DFT results

- Sn5S2Se2Te in C2/m: r2SCAN meta-GGA calculated density 5.703 g/cm3, mean nearest-neighbour distance 2.814 Å, lattice parameter a 13.43 Å, b-axis lattice constant 6.045 Å, cell parameter along the c axis 9.474 Å, conventional unit-cell parameter β 134.4 deg
- Ca2MgRu2 in Immm: HSE06 hybrid DFT computed E_gap 0.00 eV